Computed values

BiSb₃Se₆ [Cm, #8]
functional: DFT (LDA)
remark: doubtful: it includes the strain energy of another functional's geometry
energy of formation: -0.27 eV/atom

CoCuNi [Imm2, #44]
functional: DFT-PBEsol
energy of formation: 0.09 eV/atom

Zr2Sn2S4TeSe3, sheet
functional: DFT-PBEsol
energy of formation: -0.82 eV/atom

GaIn₂Sb₃ [I4̄m2, #119]
functional: MACE-MPA-0 (machine-learned potential)
energy of formation: -0.13 eV/atom

O₇TaY₃ [Cmcm, #63]
functional: DFT-r2SCAN
remark: doubtful: it includes the strain energy of another functional's geometry
energy of formation: -3.76 eV/atom

ZrTiSn3Se10 [Cm]
functional: DFT (LDA)
remark: doubtful: it includes the strain energy of another functional's geometry
energy of formation: -0.63 eV/atom

ordered Ba₀.₅Sr₀.₅LaCuBO₅ [P4, #75]
functional: DFT-PBEsol
energy of formation: -2.58 eV/atom

TiCo6Si3Ge3 [P3m1]
functional: DFT-PBEsol
energy of formation: -0.48 eV/atom